Simulation summary

HSE06 run on Nb3ZrN4 (P-6m2, hexagonal) finished: near-Fermi-level density of states (DOS, window half-width ≈ 0.4 eV) = 0.185 states/eV per atom
r²SCAN run on Ba4La3YTe8 (R-3m), neutral La interstitial, 32-atom cell finished: max. displacement of host atoms = 1.393 Å
HSE06 run on HfRb2F6 (P-3m1, trigonal) finished: computed energy gap = 9.6 eV
LDA run on AlGa5N6 (C222, orthorhombic), neutral vacancy on the Ga sublattice (VGa) (site 2 of 3), 24-atom supercell (remark: doubtful) finished: M_tot per cell = 0.125 Bohr magnetons, largest local magnetic moment (spin contribution) = 0.013 Bohr magnetons
LAK run on Be2MgS3 (Cc, monoclinic), (010) facet, 10.9 Å thick finished: ionization potential (IP) = 6.5 eV
PBEsol run on CdTe, Cd-site Pd (PdCd), 1 of 16 replaced finished: computed ε(lowest unoccupied) − ε(highest occupied) = 0.000 eV
PBEsol run on NiPdCaP2 (I-4m2, tetragonal), (100) facet, 6.0 Å thick finished: surface energy γ = 1.2 J m⁻²
HSE06 run on Ac2S2Te (P-3m1, trigonal) finished: computed energy gap = 3.1 eV
PET-OMat-S (machine-learned potential) run on InZrSb2 (Amm2, orthorhombic), neutral H interstitial defect (H_i), 24-atom cell, chemical potentials of the pure elements finished: formation energy E_f = 0.6 eV
LDA run on ScTeSe4 (C2/m), sheet, 1 layer finished: work function Φ = 6.3 eV
AM05 run on YB (R-3m, rhombohedral), neutral vacancy on the B sublattice (VB), 28-atom supercell, B-rich conditions (remark: doubtful: it includes the strain energy of another functional's geometry) finished: formation energy E_f = 2.6 eV
MVS run on K2SiF2Br2Cl2 (Fmmm, orthorhombic) finished: average electron effective mass = 0.64 m_0
PBEsol run on Ag2LaSrGe2 (P-3m1, trigonal), neutral C interstitial defect (C_i), 24-atom supercell finished: near-Fermi-level density of states (DOS, window half-width ≈ 0.4 eV) = 0.460 states/eV per atom
PBEsol run on chalcopyrite CdGeAs2, Ge-site Al (AlGe), 1 of 10 replaced finished: computed ε(lowest unoccupied) − ε(highest occupied) = 0.000 eV
PBEsol run on Ra2Si (Fm-3m, cubic), (110) facet, 11.4 Å thick finished: surface energy γ = 0.4 J m⁻²
r²SCAN-L run on Bi2Pd4Ca (P4_2/mnm, tetragonal), Ca-site Hf (HfCa), 1 of 4 replaced (remark: doubtful: it includes the strain energy of another functional's geometry) finished: substitution energy E_sub = 1.2 eV